First-principles data

When Ru at an interstitial site in silicon (Si) (charge -1, spin 1/2, about D2d symmetry, nucleus: Si with 4 Si at 2.36 Å, 6.09 Å from the atom with the most spin, mean of 8 alike) is calculated with PBEsol on HSE06 geometries, the site spin magnetisation (Voronoi-cell integration) is 0.002 electrons.
We ran r²SCAN on HSE06 geometries on P on Si's site next to a vacancy of Si in 4H-SiC in P63mc (4H polytype, charge 0, spin 3/2, on the hexagonal site of Si and the quasi-cubic site of Si, about Cs symmetry, nucleus: Si with 4 C at 1.84 to 1.90 Å, 3.71 Å from the atom with the most spin, mean of 2 alike) and found that its site spin magnetisation (Voronoi-cell integration) is 0.006 electrons.